Calculated properties

Calculations on cyclo[C(CH2)CCCCHCH]* → cyclo[C(CH)CCCCHCH]* + H* on Ru(10-15) with RPBE//rev-vdW-DF2 (remark: not checked against measurements) yield a reaction energy relative to isolated adsorbed species, without coadsorbate interactions of 0.21 eV.

With rev-vdW-DF2//r2SCAN+rVV10, we obtain for the reaction MoCp2H2 → MoH(C5H5)2* + H* (MoCp2H2 = bis(cyclopentadienyl)dihydridomolybdenum) at a full inhibitor layer of (dimethylamino)trimethylsilane (bound by SiMe3(NMe2) → SiC5H14N* + ½ H2; 2.0 per nm²), less one molecule per cell, on bare Mo(110) surface (surface cell area 1.54 nm²) (remark: not checked against measurements) a reaction energy from the separated reactants to the adsorbed products of -3.19 eV.